First-principles data

gas-phase dissociative electron attachment e⁻ + SbMe2(NiPr2) → SbMe2⁻ + NiPr2 by ωB97M-V//ωB97X-D3(BJ) (remark: not checked against measurements) → thermochemical threshold energy at 0 K 1.35 eV
F/AlN(0001) at θ = 0.75 F per surface Al, surface Al atom (bonded to F and 3 N; 1.7 Å below the adsorbate-free surface's top heavy atom) beside intact adsorbed EtSH, coverage 1.00 per nm² by r²SCAN on r²SCAN+rVV10 geometries (remark: the slab has an unscreened polarization field; a bond of the surface opens) → Bader charge of Al (ground state) 2.43 e, Bader charge of Al (with the core hole, counting its charge) 2.78 e
tungsten (Im-3m), ordered Ni-for-W substitution (1 per 16 W sites), neutral W15Ni cell of symmetry Pm-3m, in tension along [100], other stresses relaxed by r²SCAN → true tensile stress (at 1% tensile strain) 3.62 GPa, true tensile stress (at 2.5% tensile strain) 8.60 GPa, true tensile stress (at 5% tensile strain) 15.9 GPa, true tensile stress (at 7.5% tensile strain) 21.5 GPa, true tensile stress (at 10% tensile strain) 24.7 GPa, true tensile stress (at 12.5% tensile strain) 26.1 GPa
gaseous ZrFCl, name: chlorofluorozirconium by binary-encounter-Bethe (BEB) theory on Hartree-Fock orbitals with an ωB97M-V threshold (remark: not checked against measurements; its ionization threshold is unsure) → electron-impact ionization rate coefficient (Maxwellian electrons, kT = 2 eV) 7.8e-16 m³/s, electron-impact ionization rate coefficient (Maxwellian electrons, kT = 3 eV) 4e-15 m³/s, electron-impact ionization rate coefficient (Maxwellian electrons, kT = 5 eV) 1.9e-14 m³/s
silicon-I, (Se_Si–Ge_Si) defect complex, charge +1, spin 1/2, about C3v symmetry, nucleus: Si with 4 Si at 2.35 to 2.36 Å, 5.78 Å from the atom with the most spin, mean of 3 alike by DD-PBE0 on HSE06 geometries (remark: probably depends on the cell's size; the isotropic part lacks core polarization) → isotropic ²⁹Si hyperfine coupling a -16.0 MHz, axial ²⁹Si hyperfine coupling b (A∥ = a + 2b) -0.53 MHz
Mo substituting for Al at the Σ5 (310)[001] symmetric tilt grain boundary in θ-CuAl2, 1.1 solute atoms per nm² by PBEsol + Landauer transport (remark: the same calculation in r2SCAN missed its lab check on pure metals' clean boundaries; may include another fault beside the boundary; may not be converged) → specific resistance added to the clean boundary's 0.304 fΩ m², specific resistance 0.751 fΩ m², mean electron reflection probability 41.8 %, Landauer conductance per area 0.5567 ×10¹⁵ S/m²
Mg at the (21-31) twin boundary in hcp Ru, one solute atom per 0.93 nm² by r²SCAN (remark: this method missed its lab check) → segregation energy from a substitutional site in bulk Ru (negative if bound) (most stable site) -0.85 eV
substitutional F at the O site in amorphous InGaZnO4 quenched at 3 K/ps, at an O site originally bonded to Ga at 1.82 Å, Zn at 1.91 Å, In at 2.07 Å by DD-PBE0 (remark: a learned potential made the glass; not checked against measurements; one site in one model; one of its charges may have a lower form; the ion has left its site, so it's more like an interstitial near a neutral vacancy; includes a lasting rearrangement of the glass) → transition level below conduction band (+1/-1) -0.10 eV
gas-phase proton-transfer reaction WCl5I + HI → WCl4I2 + HCl by r²SCAN-D4//ωB97X-D3(BJ) (remark: the same calculation in ωB97M-V missed its lab check on activation energies) → activation enthalpy at 298 K (from separated reactants, singlet path) 121.6 kJ/mol
the gas-phase ligand exchange RhCl3 + SiH3N(CH3)2 → Rh(N(CH3)2)Cl2 + SiH3Cl by CCSD(T)//ωB97X-D3(BJ) (remark: not checked against measurements; a ground state's spin is unsure) → reaction enthalpy at 298 K -61.5 kJ/mol
dangling bond on an N atom bonded to two Si, near the Si3N4–Si(001) interface, 0.0 Å into the Si from interface 2, total charge -1, reaction: N-H + H in a bond of the channel → bare N + H2 by HISS (remark: one path at one site in one model; the bonds that change differ from those named; the end is hardly a minimum; not checked against measurements) → energy of the final state relative to the neutral dangling bond alone, H2 in the gas and an electron at the conduction edge of Si -0.37 eV
individual H atom on the (100) surface of Ir by transition-state theory on PBEsol with r²SCAN+rVV10's prefactor (remark: the same calculation in r2SCAN+rVV10 missed its lab check on barriers; only a scale, as the barrier is under 3 kT) → rate per path of hopping in the easiest direction (400 °C) 1.8e+12 s⁻¹
amorphous GaZnO_x (Ga/Zn = 1/2), defect-free, quenched sample 4 by r²SCAN ΔSCF (remark: such values missed their lab check; a learned potential made the glass) → change in the mean binding-energy difference O 1s less Ga 2p (relative to crystalline β-Ga2O3) -0.02 eV, change in the mean binding-energy difference O 1s less Zn 2p (relative to crystalline ZnO) -0.26 eV
hydroxylated α-cristobalite SiO2(101) (single silanols, 4.9 OH/nm²), O atom (in C6H15HfO3; bonded to C and Hf; one of 3 alike) of the adsorbed product of the step O-H* + Hf(OEt)4 → O-Hf(OEt)3* + EtOH, coverage 0.61 per nm² by PBEsol ΔSCF on r²SCAN+rVV10 geometries (remark: not checked against measurements; the product may have lower forms) → core-level O 1s binding-energy shift (relative to O bonded to C and Hf in gaseous Hf(OEt)4, a mean over 4 such atoms) 0.00 eV
α-gallium nitride, (Mn_Ga–In_Ga) defect complex, charge 0, spin 2, about Cs symmetry, nucleus: Mn with 4 N at 1.92 to 2.03 Å, part of the defect and with the most spin by DD-PBE0 on HSE06 geometries (remark: transition-metal guests' couplings missed their lab check; the orbital term is left out, and may be large) → isotropic ⁵⁵Mn hyperfine coupling a -95.1 MHz, axial ⁵⁵Mn hyperfine coupling b (A∥ = a + 2b) 20.8 MHz
interstitial O atom near the interface of Al2SiO5 with GaN(0001), 1.3 Å into the amorphous Al2SiO5 from interface 2, the N face, (000-1), of GaN against Al2SiO5, bonded to 2 Al + 1 Si at charge +2, bonded to 3 Al at charge -2 by r²SCAN (remark: one site in one model; one charge is only metastable; the glass itself may hold the carrier; the defect moves or rebonds away from this site; the same calculation in HSE06 missed its lab check) → transition level above valence band of GaN (+1/0) -0.24 eV
a-HfO2 surface at a coverage of 6.7 OH/nm², band of the bend of OH bonded to two Hf (mixed with the antisymmetric Hf-O stretch of OH bonded to two Hf; the 5th highest in wavenumber of 6 such; 3 modes per cell) at the reacting site before the step O-H* + O-HfCl3* → (O)2HfCl2* + HCl (earlier: HfCl4 binds at O-H and loses Cl as HCl), 1.2 nm² cell by rev-vdW-DF2 (remark: such values missed their lab check in r2SCAN+rVV10; one small patch, and a learned potential made the glass) → harmonic wavenumber (intensity-weighted mean) 606 cm-1
amorphous Ga-Zn oxide (Ga:Zn = 2:1), O atom (bonded to 2 Ga and 1 Zn; 2.93 Å from the defect) at interstitial H (charge -1; as H on metal; nearest metals Ga at 1.5 Å, Ga at 3.3 Å, Zn at 3.3 Å, Ga at 3.3 Å and Ga at 3.4 Å) by LAK on r²SCAN geometries (remark: such values missed their lab check; a learned potential made the glass; usually not the lowest form at this charge; includes a lasting rearrangement of the glass) → quadrupole coupling C_Q of ¹⁷O 5.82 MHz
B1-phase GaN with Be occupying 12.5% and Hf occupying 12.5% of cation sites, stress-free, one quasi-random Ga36Be6Hf6N48 cell by r²SCAN (remark: the same calculation in r2SCAN+rVV10 missed its lab check) → energy relative to the wurtzite phase 660.5 meV per formula unit
TiO(C6H4NO2)(OH)3²⁻ ion in water solution, octahedral, singlet, ligand bound by 1 carboxyl O and 1 ring N; ligand, in any protonation state: picolinate by B3LYP-D4/C-PCM with 12 explicit outer waters → mean bond length from Ti to the ligand's ring N 2.349 Å, mean bond length from Ti to the ligand's carboxyl O 2.514 Å, mean bond length from Ti to oxo 1.690 Å, mean bond length from Ti to hydroxide 1.963 Å, number of hydrogen bonds donated to the outer waters 1, number of hydrogen bonds accepted from the outer waters 9
H-terminated Ge(100)-(2×1) (one H per dimer atom), etch step (*Ge)2(*GeH)Ge(OH) + HF(g) → (*Ge)2GeF(OH) + *GeH2 (HF breaking the Ge-Ge dimer bond), 1.28 nm² cell by r²SCAN+rVV10 (remark: so low a frequency is only rough) → lower bound on the transition state's imaginary frequency 142 cm-1
[Ba(H2O)9]²⁺ complex in water, tricapped trigonal prismatic, singlet by B3LYP-D4/C-PCM with no outer waters → shortest bond length from Ba to water 2.837 Å, longest bond length from Ba to water 2.857 Å
gaseous NbCl3(OiPr), name: trichloro(isopropoxo)niobium by ωB97M-V//ωB97X-D3(BJ) (remark: not checked against measurements) → adiabatic electron affinity 1.91 eV
polar orthorhombic (Pca21) HfO2 with In on 6.25% of the cation sites and compensating vacancies on 1.56% of the O sites, (111) film at 0% biaxial strain, one quasi-random Hf30In2O63 cell, uniform polarization reversal with the polar and spacer layers swapping roles by PBEsol (remark: the same calculation in r2SCAN+rVV10 missed its lab check; another path to the same state is lower; real films switch at far lower fields) → intrinsic coercive field from the path's steepest slope (forward) 15.3 MV/cm, intrinsic coercive field from the path's steepest slope (backward) 14.0 MV/cm